Relaxed structures from a DFT study of an O vacancy near the interface of amorphous Y2O3 on amorphous SiO2

They can include metastable forms and reference structures, such as a clean host or a free molecule. Learned potentials proposed many of the starting structures, and made any amorphous part.

A periodic cell (O129Si35Y40, charge +2), relaxed in r2SCAN:
204
Lattice="11 0 0 0 11 0 0 0 24.2653" pbc="T T T"
Si 1.185 5.9 0.126
Si 4.296 0.936 0.444
O 6.927 7.569 0.425
O 10.745 5.247 0.462
Y 8.992 6.686 0.497
Y 7.309 9.686 0.451
O 10.455 2.301 0.605
O 1.142 7.426 0.734
O 5.785 0.515 0.856
O 2.426 5.213 0.922
O 8.738 0.299 0.961
Y 5.132 6.715 1.106
O 5.44 4.597 1.224
O 3.25 1.591 1.54
O 9.059 8.596 1.51
O 3.705 8.309 1.691
O 7.948 3.08 1.771
O 0.916 10.937 1.839
Y 3.724 3.743 2.155
Y 10.099 3.982 2.341
O 8.606 5.882 2.451
O 6.641 9.633 2.492
Y 7.116 1.076 2.66
Y 10.185 9.975 2.789
Y 2.059 7.012 2.851
O 5.511 2.676 3.125
Y 7.577 7.817 3.237
Y 6.918 4.446 3.284
O 5.834 6.481 3.26
Y 1.905 1.032 3.436
O 0.496 2.787 3.532
O 3.259 5.189 3.686
O 0.443 5.619 3.739
O 0.681 8.521 3.722
O 8.89 0.499 3.831
Y 4.803 9.422 3.807
O 6.074 0.343 4.506
O 8.74 3.741 4.496
O 3.322 7.895 4.504
O 9.027 8.82 4.496
O 3.282 10.743 4.554
O 2.953 2.519 4.869
Y 10.339 7.107 4.912
Y 9.981 1.954 5.094
Y 1.652 4.301 5.078
O 0.636 0.29 5.176
Y 5.069 2.15 5.234
Y 4.546 6.198 5.235
O 6.307 8.415 5.237
O 5.962 4.3 5.404
Y 1.859 9.289 5.443
Y 7.697 10.402 5.526
O 8.992 6.268 6.385
O 8.373 1.383 6.495
O 2.936 5.429 6.538
O 0.487 2.917 6.572
Y 7.84 4.441 6.65
O 0.618 7.687 6.597
Y 2.126 1.348 6.748
O 4.284 1.405 7.231
O 4.185 8.154 7.413
Y 6.451 8.012 7.48
O 2.053 10.289 7.518
O 6.495 10.389 7.523
O 6.691 5.91 8.009
Y 2.326 6.983 8
Y 9.976 6.691 8.316
O 8.904 8.881 8.393
Y 10.98 9.986 8.398
Y 4.336 10.204 8.418
Y 7.62 1.073 8.471
O 6.591 3.049 8.65
O 9.116 4.435 8.563
Y 10.942 3.176 8.689
O 0.862 5.278 8.776
Y 4.378 2.793 8.921
O 9.883 1.114 9.044
O 2.147 2.052 8.988
O 0.558 8.101 9.198
O 5.878 8.692 9.584
Y 7.245 4.865 9.822
O 4.73 1.091 10.161
O 8.677 6.803 10.302
O 2.786 6.974 10.335
Y 7.839 8.988 10.383
O 3.259 9.748 10.414
O 0.713 10.607 10.39
O 7.728 0.16 10.583
O 3.647 4.136 10.633
Y 1.669 5.155 10.743
Y 2.506 0.785 10.863
O 0.257 3.291 10.982
Y 1.322 8.569 11.142
Y 9.896 0.654 11.187
O 5.558 5.973 11.15
Y 4.584 8.024 11.192
Si 9.464 6.299 11.633
O 0.053 6.451 11.553
O 5.914 3.504 11.662
Si 4.779 4.66 11.699
O 8.882 4.761 11.675
O 9.825 9.343 11.693
Y 6.184 1.326 11.85
O 8.359 2.175 12.135
O 0.857 1.337 12.506
Si 0.545 2.9 12.54
O 6.494 9.105 12.489
Si 8.806 3.556 12.792
O 8.945 7.178 12.925
O 3.076 8.391 12.869
O 1.774 3.884 12.977
O 3.957 5.082 13.102
Si 9.647 8.645 13.138
O 4.371 1.132 13.248
O 10.274 3.35 13.451
O 0.165 8.387 13.7
O 7.811 4.184 13.87
Si 7.044 9.566 13.938
Si 2.605 4.865 13.979
O 8.691 9.625 13.999
O 1.604 6.142 14.24
O 6.454 0.086 14.274
Si 3.508 8.506 14.4
Si 4.824 0.362 14.568
O 4.53 7.282 14.811
Si 0.97 7.527 14.844
O 4.19 9.905 14.789
O 6.7 8.624 15.205
O 2.894 4.184 15.425
Si 7.613 4.631 15.376
O 2.205 8.401 15.372
O 6.874 6.045 15.463
Si 5.91 7.307 15.655
O 6.595 3.512 15.95
O 0.431 3.479 16.043
O 4.544 1.052 16.069
O 10.937 7.366 16.073
O 9.021 4.585 16.192
Si 1.916 3.72 16.633
Si 10.048 3.538 16.884
O 9.408 2.068 17.011
O 2.455 2.286 17.232
O 5.525 7.399 17.249
Si 3.963 1.772 17.369
Si 6.424 3.067 17.458
Si 10.464 7.74 17.566
O 8.928 8.255 17.577
O 6.977 1.554 17.74
O 4.849 3.032 17.822
O 1.805 4.845 17.809
O 6.748 9.637 17.927
Si 8.547 1.381 18.191
Si 5.507 8.647 18.236
O 4.07 9.429 18.19
O 8.999 10.855 18.304
O 10.457 3.935 18.416
O 0.262 8.907 18.358
O 7.226 4.064 18.454
O 10.662 6.438 18.459
Si 8.265 9.436 18.455
Si 0.505 5.111 18.777
O 4.122 0.894 18.929
Si 3.465 10.331 19.377
O 1.904 10.38 19.495
O 8.648 2.179 19.618
O 5.733 8.374 19.833
Si 0.776 9.246 19.846
Si 7.603 3.391 19.898
O 8.321 9.048 20.043
Si 5.156 1.512 20.331
O 0.966 5.246 20.311
O 6.168 2.735 20.351
O 6.061 0.167 20.519
O 1.274 7.907 20.627
O 10.749 10.032 20.808
O 8.038 4.529 20.918
O 3.296 6.322 20.926
Si 5.626 9.62 20.879
O 4.004 9.89 20.867
Si 1.692 6.412 21.174
O 3.939 1.933 21.262
O 5.893 5.987 21.56
Si 8.123 8.597 21.564
O 8.302 7.018 21.751
Si 7.429 5.645 21.934
Si 4.356 5.955 22.103
O 6.631 9.175 22.088
Si 10.555 10.133 22.421
O 4.129 4.379 22.472
Si 3.596 2.854 22.606
O 1.361 6.201 22.743
O 9.151 9.248 22.659
O 10.246 0.61 23.001
O 2.131 2.604 23.083
O 0.898 9.76 23.186
O 8.092 2.002 23.291
O 4.13 7.031 23.294
O 7.661 5.159 23.436
O 4.674 2.252 23.721
O 3.416 10.829 23.944
Y 2.681 8.716 24.078
Y 1.223 0.977 24.247
Si 9.289 1.428 24.166
Y 6.749 3.323 24.252

A periodic cell (O129Si35Y40, charge +1, net moment 1 μB), relaxed in r2SCAN:
204
Lattice="11 0 0 0 11 0 0 0 24.2653" pbc="T T T"
Y 1.223 0.979 0.003
Si 1.285 5.895 0.153
O 10.865 5.227 0.546
Y 9.098 6.669 0.535
Y 7.351 9.611 0.462
Si 4.323 0.898 0.578
O 10.442 2.278 0.594
O 6.992 7.487 0.61
O 1.214 7.443 0.701
O 5.777 0.333 0.898
O 8.738 0.265 0.987
O 2.572 5.307 0.964
Y 5.126 6.701 1.153
O 5.551 4.619 1.277
O 9.145 8.579 1.512
O 3.32 1.488 1.735
O 7.99 3.094 1.75
O 3.757 8.366 1.703
O 0.898 10.962 1.848
Y 3.801 3.694 2.118
Y 10.135 3.957 2.359
O 8.694 5.868 2.488
O 6.739 9.618 2.535
Y 7.146 1.057 2.628
Y 2.103 6.997 2.845
Y 10.203 9.963 2.814
O 5.571 2.664 3.111
Y 7.613 7.784 3.23
Y 6.958 4.439 3.28
O 5.863 6.471 3.297
Y 1.911 0.996 3.471
O 0.514 2.759 3.551
O 3.318 5.139 3.677
O 0.508 5.603 3.733
O 0.719 8.507 3.717
O 8.904 0.497 3.84
Y 4.828 9.409 3.776
O 6.076 0.324 4.469
O 8.795 3.743 4.474
O 3.358 7.859 4.491
O 9.06 8.803 4.505
O 3.297 10.701 4.577
O 2.975 2.487 4.866
Y 10.368 7.074 4.889
Y 9.99 1.95 5.101
Y 1.697 4.275 5.065
O 0.627 0.252 5.218
Y 5.101 2.13 5.209
Y 4.578 6.165 5.237
O 6.337 8.423 5.227
O 6 4.271 5.403
Y 1.898 9.244 5.454
Y 7.696 10.389 5.49
O 8.281 1.512 6.445
O 9.033 6.227 6.363
O 0.503 2.912 6.553
Y 7.882 4.401 6.633
O 2.987 5.366 6.559
O 0.656 7.63 6.577
Y 2.135 1.327 6.736
O 4.299 1.401 7.181
Y 6.456 7.997 7.448
O 4.194 8.123 7.368
O 2.082 10.27 7.515
O 6.532 10.385 7.488
O 6.719 5.896 7.977
Y 2.349 6.954 7.991
Y 9.991 6.682 8.298
Y 7.611 1.093 8.427
O 8.927 8.862 8.351
Y 0.008 9.994 8.383
Y 4.358 10.213 8.384
O 9.128 4.423 8.565
O 6.584 3.049 8.726
Y 10.972 3.175 8.669
Y 4.346 2.831 8.826
O 0.868 5.277 8.761
O 2.15 2.072 8.944
O 9.894 1.105 8.98
O 0.567 8.101 9.175
O 5.882 8.687 9.534
Y 7.258 4.88 9.814
O 4.769 1.076 9.971
O 8.677 6.804 10.291
O 2.778 6.968 10.309
Y 7.849 8.991 10.32
O 3.278 9.729 10.359
O 0.74 10.624 10.373
O 7.75 0.165 10.527
O 3.622 4.116 10.591
Y 1.653 5.168 10.739
Y 2.598 0.772 10.87
O 0.215 3.319 10.961
Y 9.922 0.692 11.14
O 5.539 5.96 11.062
Y 1.325 8.582 11.115
Y 4.588 8.024 11.157
O 0.032 6.472 11.549
O 9.819 9.382 11.629
Y 6.197 1.361 11.667
Si 4.729 4.687 11.66
Si 9.442 6.333 11.651
O 5.841 3.524 11.766
O 8.815 4.821 11.774
O 8.336 2.226 12.063
O 6.455 9.007 12.393
O 0.876 1.374 12.468
Si 0.522 2.927 12.518
O 4.158 0.9 12.69
Si 8.76 3.56 12.835
O 3.054 8.403 12.831
O 8.925 7.258 12.909
O 1.713 3.962 12.96
O 3.846 5.239 12.988
Si 9.597 8.738 13.092
O 10.245 3.318 13.439
O 0.087 8.526 13.723
Si 6.953 9.628 13.796
O 6.296 0.167 13.895
Si 2.519 5.021 13.912
O 8.595 9.747 13.87
O 7.8 4.075 14.003
Si 4.64 0.417 14.137
O 1.494 6.282 14.14
Si 3.457 8.566 14.367
O 4.097 10.01 14.675
Si 0.895 7.637 14.839
O 4.493 7.391 14.852
O 6.616 8.809 15.15
O 4.34 1.5 15.298
O 6.876 6.206 15.306
O 2.156 8.488 15.34
O 2.832 4.441 15.378
Si 7.461 4.713 15.428
Si 5.909 7.445 15.642
O 6.287 3.778 16.009
O 0.287 3.898 15.96
O 10.904 7.459 16.1
O 8.793 4.672 16.366
Si 1.816 3.879 16.514
Si 3.656 1.595 16.79
O 2.203 2.335 16.782
O 9.476 2.145 16.892
Si 9.97 3.68 16.877
O 5.627 7.488 17.256
O 6.99 1.586 17.41
Si 6.138 2.982 17.384
O 4.593 2.639 17.633
Si 10.484 7.78 17.628
O 8.948 8.295 17.701
O 1.822 4.833 17.838
Si 8.51 1.441 17.982
O 6.752 9.713 18.023
O 9.005 10.925 18.174
Si 5.562 8.662 18.348
O 10.431 3.96 18.421
O 0.329 8.91 18.426
O 4.077 9.31 18.412
O 10.712 6.451 18.473
Si 8.284 9.532 18.511
O 6.75 3.936 18.551
Si 0.517 5.097 18.791
O 8.517 2.194 19.43
O 4.264 0.646 19.537
Si 3.556 10.196 19.671
O 1.985 10.281 19.742
Si 7.395 3.272 19.885
O 5.898 8.348 19.924
Si 0.833 9.175 19.935
O 8.363 9.246 20.126
O 0.982 5.183 20.33
O 6.155 2.501 20.582
O 1.297 7.809 20.694
Si 5.117 1.303 20.764
O 7.964 4.417 20.848
O 10.766 9.938 20.874
O 3.344 6.194 20.978
Si 5.663 9.421 21.149
O 4.027 9.497 21.129
O 6.035 0.013 21.221
Si 1.739 6.316 21.204
O 8.435 6.935 21.46
Si 8.224 8.519 21.548
O 5.961 5.995 21.581
O 3.954 1.918 21.686
Si 7.522 5.626 21.826
Si 4.441 5.961 22.154
O 6.745 8.865 22.251
Si 10.584 10.057 22.477
O 4.29 4.418 22.687
O 9.239 9.082 22.722
O 1.422 6.088 22.771
Si 3.663 2.935 22.915
O 10.221 0.536 23.031
O 0.95 9.765 23.233
O 8.068 1.961 23.331
O 7.834 5.232 23.35
O 4.214 7.09 23.297
O 2.206 2.799 23.476
O 3.39 10.913 23.978
O 4.724 2.352 24.07
Y 2.759 8.758 24.056
Si 9.277 1.385 24.182
Y 6.848 3.441 24.214

A periodic cell (O129Si35Y40), relaxed in r2SCAN:
204
Lattice="11 0 0 0 11 0 0 0 24.2653" pbc="T T T"
Si 1.252 5.969 0.129
Y 9.076 6.711 0.421
Y 7.307 9.66 0.434
O 10.409 2.312 0.538
O 10.814 5.292 0.457
Si 4.278 0.912 0.595
O 6.966 7.555 0.629
O 1.234 7.492 0.717
O 5.701 0.309 0.991
O 8.732 0.284 0.977
O 2.447 5.274 0.994
O 5.52 4.591 1.225
Y 5.124 6.702 1.151
O 9.149 8.604 1.442
O 3.298 1.573 1.739
O 7.948 3.087 1.682
O 3.815 8.396 1.698
O 0.813 0.073 1.878
Y 3.745 3.749 2.07
Y 10.096 3.988 2.268
O 8.655 5.857 2.346
Y 7.134 1.09 2.623
O 6.821 9.666 2.57
Y 2.089 7.072 2.807
Y 10.159 9.997 2.771
O 5.549 2.679 3.099
Y 7.634 7.761 3.135
Y 6.931 4.439 3.202
O 5.884 6.463 3.292
Y 1.877 1.061 3.467
O 0.471 2.828 3.547
O 3.31 5.186 3.654
O 0.502 5.704 3.739
O 0.728 8.606 3.725
Y 4.803 9.437 3.666
O 8.873 0.521 3.916
O 8.805 3.822 4.366
O 6.055 0.353 4.47
O 3.37 7.91 4.473
O 9.036 8.789 4.451
O 3.3 10.745 4.492
O 2.945 2.534 4.886
Y 10.411 7.168 4.924
Y 1.669 4.334 5.031
Y 9.957 2.035 5.095
Y 5.084 2.175 5.185
Y 4.573 6.191 5.195
O 6.313 8.425 5.225
O 0.634 0.339 5.279
O 6 4.3 5.374
Y 1.943 9.319 5.449
Y 7.614 10.29 5.418
O 9.095 6.262 6.382
O 8.207 2.044 6.538
O 0.471 2.994 6.541
Y 7.932 4.422 6.516
O 2.951 5.429 6.53
O 0.664 7.788 6.611
Y 2.112 1.413 6.748
O 4.309 1.475 7.191
O 4.168 8.165 7.371
Y 6.392 7.981 7.455
O 2.126 10.345 7.535
O 6.593 10.425 7.468
O 6.64 5.847 7.946
Y 2.329 6.987 7.986
Y 9.964 6.708 8.343
Y 7.624 1.165 8.417
O 8.937 8.861 8.368
Y 0.025 9.983 8.359
Y 4.331 10.254 8.414
Y 10.908 3.212 8.648
O 9.053 4.448 8.573
O 0.829 5.3 8.751
O 9.878 1.105 8.931
O 2.096 2.158 8.948
Y 4.278 2.853 8.868
O 0.56 8.106 9.193
O 6.499 2.894 9.314
O 5.85 8.696 9.524
Y 7.234 4.925 9.819
O 4.6 1.046 9.968
O 8.628 6.832 10.321
O 2.764 6.954 10.287
Y 7.818 9.047 10.307
O 3.232 9.706 10.381
O 0.696 10.627 10.37
O 7.722 0.214 10.499
O 3.62 4.098 10.665
Y 1.637 5.164 10.728
Y 2.545 0.774 10.893
O 0.147 3.339 10.95
Y 9.877 0.723 11.119
O 5.514 5.93 11.105
Y 1.304 8.582 11.127
Y 4.565 8.009 11.164
O 10.989 6.463 11.534
Y 6.14 1.512 11.569
O 9.749 9.428 11.623
Si 9.397 6.355 11.682
Si 4.68 4.7 11.775
O 8.735 4.86 11.842
O 8.29 2.261 12.106
O 5.711 3.549 12.158
O 6.412 9.033 12.392
O 0.809 1.398 12.459
Si 0.462 2.953 12.507
O 4.091 0.965 12.674
O 3.015 8.322 12.821
Si 8.705 3.586 12.901
O 1.658 3.984 12.946
O 8.906 7.299 12.932
O 3.726 5.355 12.999
Si 9.538 8.796 13.092
O 10.212 3.351 13.453
O 0.046 8.608 13.697
Si 6.883 9.685 13.795
O 6.226 0.225 13.887
Si 2.413 5.073 13.91
O 8.531 9.797 13.87
Si 4.566 0.441 14.107
O 7.82 4.078 14.136
O 1.38 6.322 14.113
Si 3.427 8.544 14.35
O 4.072 9.989 14.551
Si 0.84 7.697 14.808
O 4.446 7.405 14.921
O 6.549 8.872 15.156
O 6.836 6.28 15.283
O 2.113 8.528 15.307
O 4.125 1.38 15.352
O 2.707 4.497 15.38
Si 7.389 4.788 15.502
Si 5.874 7.504 15.691
O 0.145 4.059 16.006
O 6.183 3.907 16.096
O 10.878 7.512 16.075
Si 1.685 3.948 16.514
O 8.663 4.81 16.518
O 1.989 2.37 16.708
Si 3.423 1.613 16.81
O 9.358 2.281 16.905
Si 9.856 3.811 16.959
O 5.665 7.534 17.314
O 6.862 1.658 17.372
Si 5.956 3.025 17.411
O 4.391 2.713 17.528
Si 10.539 7.887 17.611
O 9.016 8.421 17.639
O 4.149 9.574 17.8
O 1.766 4.844 17.873
Si 8.384 1.522 17.952
O 6.775 9.755 18.034
O 8.962 0.032 18.118
Si 5.487 8.82 18.296
O 0.453 9.005 18.346
Si 3.447 10.897 18.435
O 10.357 4.059 18.495
O 10.724 6.555 18.459
Si 8.306 9.608 18.468
O 6.451 3.876 18.701
Si 0.474 5.184 18.825
O 4.542 0.692 19.339
O 8.377 2.235 19.414
O 2.297 10.356 19.461
Si 1.094 9.324 19.81
O 5.457 8.61 19.904
Si 7.223 3.225 19.974
O 8.417 9.263 20.052
O 0.931 5.311 20.356
O 1.464 7.929 20.583
Si 5.005 1.216 20.786
O 6.14 2.368 20.809
O 0.042 10.105 20.779
O 7.843 4.4 20.867
O 3.339 6.134 20.994
Si 1.764 6.433 21.184
O 8.424 6.933 21.376
Si 5.394 9.306 21.395
O 3.727 1.865 21.527
Si 8.252 8.536 21.464
O 5.657 10.917 21.468
O 5.922 6.091 21.56
Si 7.468 5.672 21.79
O 4.077 8.937 22.135
Si 4.426 5.86 22.163
O 6.825 8.873 22.179
Si 10.678 10.096 22.368
O 4.401 4.256 22.521
O 9.374 9.066 22.544
Si 3.634 2.853 22.815
O 1.385 6.263 22.75
O 10.22 0.539 22.983
O 0.977 9.801 23.229
O 8.036 1.928 23.299
O 7.772 5.284 23.322
O 2.211 2.818 23.478
O 4.126 6.716 23.474
O 4.728 2.243 23.935
Y 2.842 8.763 23.911
Si 9.268 1.383 24.137
Y 6.798 3.436 24.111
O 3.293 10.945 24.065
Y 1.21 0.982 24.252

A periodic cell (O129Si35Y40, charge +1, net moment 1 μB), relaxed in r2SCAN:
204
Lattice="11 0 0 0 11 0 0 0 24.2653" pbc="T T T"
Y 1.217 0.99 0.013
Si 1.274 5.932 0.162
O 10.852 5.253 0.523
Y 9.082 6.685 0.504
Y 7.347 9.647 0.451
Si 4.307 0.913 0.59
O 10.441 2.3 0.608
O 6.979 7.526 0.583
O 1.202 7.468 0.742
O 5.774 0.369 0.893
O 8.749 0.281 1.02
O 2.56 5.324 0.961
Y 5.12 6.715 1.128
O 5.547 4.633 1.281
O 9.135 8.591 1.504
O 3.297 1.489 1.748
O 3.757 8.376 1.707
O 7.985 3.083 1.752
O 0.878 10.967 1.856
Y 3.793 3.696 2.105
Y 10.138 3.974 2.363
O 8.678 5.885 2.454
O 6.735 9.646 2.533
Y 7.139 1.053 2.651
Y 2.103 6.994 2.85
Y 10.185 9.969 2.823
O 5.569 2.66 3.093
Y 6.947 4.457 3.236
Y 7.607 7.795 3.195
O 5.852 6.497 3.277
Y 1.894 0.986 3.484
O 0.49 2.743 3.572
O 3.315 5.128 3.672
O 0.506 5.589 3.712
O 0.705 8.506 3.72
Y 4.808 9.398 3.761
O 8.877 0.495 3.916
O 8.851 3.805 4.416
O 6.062 0.32 4.494
O 3.355 7.846 4.49
O 9.045 8.794 4.489
O 3.274 10.674 4.565
O 2.98 2.473 4.861
Y 10.357 7.06 4.862
Y 9.977 1.97 5.124
Y 1.697 4.258 5.061
Y 5.121 2.159 5.205
Y 4.577 6.146 5.232
O 6.346 8.434 5.223
O 0.611 0.247 5.258
O 6.03 4.282 5.35
Y 1.893 9.22 5.461
Y 7.652 10.325 5.497
O 8.998 6.291 6.37
O 8.171 1.884 6.503
Y 7.959 4.385 6.516
O 3.017 5.299 6.548
O 0.684 7.541 6.533
O 0.51 2.9 6.553
Y 2.166 1.315 6.735
O 4.352 1.427 7.176
O 4.231 8.046 7.318
Y 6.465 7.886 7.427
O 2.136 10.249 7.512
O 6.619 10.363 7.533
O 6.622 5.744 7.918
Y 2.382 6.888 7.971
Y 10.048 6.684 8.278
O 9.007 8.836 8.325
Y 0.045 9.989 8.391
Y 4.379 10.148 8.415
Y 7.646 1.126 8.463
O 9.096 4.373 8.505
Y 10.972 3.148 8.669
O 0.887 5.221 8.758
O 2.137 2.058 8.923
Y 4.301 2.78 8.875
O 9.9 1.069 8.97
O 0.64 8.076 9.11
O 6.523 2.841 9.388
O 5.885 8.563 9.488
Y 7.281 4.885 9.783
O 4.644 0.966 9.961
O 8.681 6.796 10.248
O 2.831 6.863 10.233
Y 7.85 8.996 10.255
O 3.291 9.618 10.357
O 0.745 10.574 10.383
O 7.755 0.149 10.524
O 3.65 3.966 10.698
Y 1.706 5.087 10.738
Y 2.605 0.688 10.911
O 0.271 3.262 10.976
O 5.56 5.777 11.116
Y 4.624 7.873 11.14
Y 1.368 8.505 11.075
Y 9.914 0.652 11.157
O 0.07 6.448 11.422
Y 6.173 1.471 11.576
Si 9.485 6.303 11.582
O 9.79 9.335 11.554
O 8.898 4.774 11.664
Si 4.691 4.589 11.82
O 8.32 2.238 12.076
O 5.649 3.432 12.326
O 6.507 8.808 12.32
O 0.857 1.303 12.489
Si 0.539 2.862 12.543
O 4.136 0.837 12.691
Si 8.796 3.578 12.804
O 3.039 8.241 12.766
O 3.678 5.352 12.946
O 9.018 7.185 12.883
Si 9.61 8.702 13.024
O 1.717 3.874 13.058
O 10.255 3.275 13.437
O 6.329 0.02 13.747
O 0.105 8.609 13.659
Si 6.966 9.486 13.71
O 8.595 9.67 13.818
O 7.937 4.304 13.933
Si 2.387 5.099 13.906
O 1.274 6.295 13.993
Si 4.704 0.258 14.064
Si 3.456 8.425 14.296
O 4.156 9.834 14.528
O 4.477 7.262 14.818
Si 0.837 7.662 14.774
O 6.634 8.666 15.071
O 2.166 8.394 15.281
O 4.542 1.118 15.415
Si 7.559 4.681 15.428
O 2.664 4.803 15.464
O 6.755 6.062 15.477
Si 5.86 7.376 15.651
O 6.649 3.453 15.928
Si 3.977 2.494 16.022
O 10.86 7.534 16.049
O 0.246 3.855 16.059
O 8.861 4.75 16.396
O 2.406 2.465 16.51
Si 1.778 3.954 16.538
O 9.412 2.174 17.023
Si 9.933 3.698 16.985
O 5.528 7.55 17.243
Si 6.316 2.911 17.399
O 4.723 2.79 17.457
Si 10.504 7.803 17.601
O 6.998 1.46 17.66
O 8.957 8.268 17.715
O 1.811 4.73 17.964
O 6.793 9.705 17.99
Si 8.549 1.395 18.151
Si 5.533 8.74 18.314
O 9.078 10.887 18.276
O 10.794 6.468 18.413
O 0.332 8.939 18.411
O 4.086 9.467 18.367
O 6.947 3.929 18.502
O 10.367 3.999 18.531
Si 8.3 9.502 18.525
Si 0.499 5.102 18.858
O 4.206 0.808 19.479
O 8.57 2.158 19.597
Si 3.535 10.343 19.62
O 1.96 10.363 19.705
Si 7.46 3.301 19.916
O 5.844 8.404 19.893
Si 0.834 9.233 19.916
O 8.347 9.195 20.133
O 0.924 5.249 20.401
O 6.126 2.625 20.542
Si 5.117 1.392 20.693
O 1.321 7.876 20.681
O 7.99 4.471 20.869
O 10.755 9.965 20.872
O 3.33 6.218 20.974
O 6.071 0.096 21.065
Si 5.646 9.514 21.085
O 4.016 9.646 21.081
Si 1.731 6.387 21.217
O 5.946 6.013 21.582
O 8.412 6.969 21.593
Si 8.183 8.554 21.584
O 3.996 1.935 21.71
Si 7.497 5.641 21.868
Si 4.424 5.983 22.15
O 6.694 8.957 22.228
Si 10.57 10.09 22.474
O 4.266 4.444 22.695
O 9.199 9.154 22.735
O 1.43 6.196 22.792
Si 3.65 2.955 22.916
O 10.229 0.569 23.045
O 0.93 9.774 23.236
O 8.058 1.943 23.344
O 4.199 7.116 23.291
O 7.78 5.212 23.387
O 2.185 2.803 23.453
O 3.38 10.921 23.992
O 4.684 2.386 24.105
Y 2.737 8.769 24.063
Si 9.278 1.401 24.203
Y 6.824 3.41 24.229
